{"formula": "KMgMnCl6 (potassium magnesium manganese chloride)", "sg": "C2/c", "xc": "r2SCAN+U+rVV10 shifted to the HSE06 gap", "RI (long-wavelength limit)": 1.79, "high-frequency relative permittivity": 3.21, "589 nm refractive index": 1.82, "birefringence Δn at long wavelengths": 0.217, "optical birefringence at 589 nm": 0.350, "direct absorption onset at α = 1 μm⁻¹ [eV]": 1.86}
{"formula": "NbAsO4", "sg": "Pna21", "xc": "r2SCAN shifted to the HSE06 gap", "RI (long-wavelength limit)": 2.20, "high-frequency relative permittivity": 4.83, "589 nm refractive index": 2.28, "birefringence Δn at long wavelengths": 0.109, "optical birefringence at 589 nm": 0.116, "Abbe value": 21}
{"formula": "BaSrB2O5", "sg": "P21/c", "xc": "r2SCAN shifted to the HSE06 gap", "RI (long-wavelength limit)": 1.66, "high-frequency relative permittivity": 2.74, "589 nm refractive index": 1.67, "birefringence Δn at long wavelengths": 0.035, "optical birefringence at 589 nm": 0.037, "Abbe value": 61}
{"formula": "La2WO6", "sg": "Pmn21", "xc": "r2SCAN shifted to the HSE06 gap", "RI (long-wavelength limit)": 2.06, "high-frequency relative permittivity": 4.25, "589 nm refractive index": 2.11, "birefringence Δn at long wavelengths": 0.007, "optical birefringence at 589 nm": 0.010, "Abbe value": 30}
{"formula": "BaTh2S5", "sg": "P21/c", "xc": "r2SCAN+rVV10 shifted to the HSE06 gap", "RI (long-wavelength limit)": 2.58, "high-frequency relative permittivity": 6.66, "589 nm refractive index": 2.74, "birefringence Δn at long wavelengths": 0.019, "optical birefringence at 589 nm": 0.033, "direct absorption onset at α = 1 μm⁻¹ [eV]": 3.19}
{"formula": "Sm10S19 (samarium sulfide)", "sg": "P42/n", "xc": "r2SCAN shifted to the HSE06 gap", "RI (long-wavelength limit)": 2.80, "high-frequency relative permittivity": 7.84, "589 nm refractive index": 3.11, "birefringence Δn at long wavelengths": 0.230, "optical birefringence at 589 nm": 0.376, "direct absorption onset at α = 1 μm⁻¹ [eV]": 2.34}
{"formula": "LuMnO3", "sg": "P63cm", "xc": "r2SCAN+U shifted to the HSE06 gap", "RI (long-wavelength limit)": 2.11, "high-frequency relative permittivity": 4.46, "589 nm refractive index": 2.21, "birefringence Δn at long wavelengths": 0.122, "optical birefringence at 589 nm": 0.101, "direct absorption onset at α = 1 μm⁻¹ [eV]": 2.66}
{"formula": "Cs2Ce2SnS6", "sg": "C2/m", "xc": "r2SCAN+rVV10 shifted to the HSE06 gap", "RI (long-wavelength limit)": 2.50, "high-frequency relative permittivity": 6.27, "589 nm refractive index": 1.74, "birefringence Δn at long wavelengths": 0.456, "optical birefringence at 589 nm": 0.904, "direct absorption onset at α = 1 μm⁻¹ [eV]": 1.37}
{"formula": "RbBe2NpCl8 (rubidium beryllium neptunium chloride)", "sg": "R-3", "xc": "r2SCAN+rVV10 shifted to the HSE06 gap", "RI (long-wavelength limit)": 1.71, "high-frequency relative permittivity": 2.91, "589 nm refractive index": 1.73, "birefringence Δn at long wavelengths": 0.022, "optical birefringence at 589 nm": 0.026, "Abbe value": 48}
{"formula": "CaCu3Sn4O12 (calcium copper tin oxide)", "sg": "Im-3", "xc": "r2SCAN shifted to the HSE06 gap", "RI (long-wavelength limit)": 2.03, "high-frequency relative permittivity": 4.14, "589 nm refractive index": 2.09, "Abbe value": 24, "direct absorption onset at α = 1 μm⁻¹ [eV]": 3.70, "computed absorption edge offset above Eg [eV]": 0.54}
{"formula": "Na5Co3F14 (sodium cobalt fluoride)", "sg": "P21/c", "xc": "r2SCAN+U shifted to the HSE06 gap", "RI (long-wavelength limit)": 1.50, "high-frequency relative permittivity": 2.24, "589 nm refractive index": 1.52, "birefringence Δn at long wavelengths": 0.053, "optical birefringence at 589 nm": 0.061, "Abbe value": 29}
{"formula": "Ba2OF2", "sg": "P42/mcm", "xc": "r2SCAN shifted to the HSE06 gap", "RI (long-wavelength limit)": 1.65, "high-frequency relative permittivity": 2.73, "589 nm refractive index": 1.69, "birefringence Δn at long wavelengths": 0.027, "optical birefringence at 589 nm": 0.031, "Abbe value": 22}
{"formula": "LiMgN (lithium magnesium nitride)", "sg": "Pnma", "xc": "r2SCAN shifted to the HSE06 gap", "RI (long-wavelength limit)": 2.08, "high-frequency relative permittivity": 4.32, "589 nm refractive index": 2.16, "birefringence Δn at long wavelengths": 0.050, "optical birefringence at 589 nm": 0.059, "Abbe value": 18}
{"formula": "Na2TlAsBr6", "sg": "R3", "xc": "r2SCAN+rVV10 shifted to the HSE06 gap", "RI (long-wavelength limit)": 2.16, "high-frequency relative permittivity": 4.66, "589 nm refractive index": 2.32, "birefringence Δn at long wavelengths": 0.014, "optical birefringence at 589 nm": 0.017, "Abbe value": 8.5}
{"formula": "Li2VHO2", "sg": "P-3m1", "xc": "r2SCAN shifted to the HSE06 gap", "RI (long-wavelength limit)": 2.20, "high-frequency relative permittivity": 4.85, "589 nm refractive index": 2.43, "birefringence Δn at long wavelengths": 0.771, "optical birefringence at 589 nm": 1.222, "direct absorption onset at α = 1 μm⁻¹ [eV]": 2.98}
{"formula": "Sm3Cu3Sb4 (samarium copper antimonide)", "sg": "I-43d", "xc": "r2SCAN shifted to the HSE06 gap", "remark": "4f levels left out", "RI (long-wavelength limit)": 4.66, "high-frequency relative permittivity": 21.7, "589 nm refractive index": 5.10, "direct absorption onset at α = 1 μm⁻¹ [eV]": 0.75, "computed absorption edge offset above Eg [eV]": 0.25, "direct absorption onset at α = 10 μm⁻¹ [eV]": 1.36}